Simulation summary

At the GGA-PBEsol level, ordered Hf0.25Zr0.75O2 (Cmmm) shows an electron band mass of 0.78 m_e. According to GLLB-SC, ordered Cd0.5Zn0.5S (P3m1) (under uniaxial strain of +1.5% in the [1-100] direction, other dimensions fixed) has an electron band mass of 0.18 m_e. According to GGA-PBEsol, ordered Hf0.75Zr0.25O2 (P-4m2) (P = 6 GPa) has an electron band mass of 0.88 m_e. According to GGA-PBE, ordered SnHf0.5Zr0.5O3 (Fm-3m) has an electron band mass of 0.25 m_e.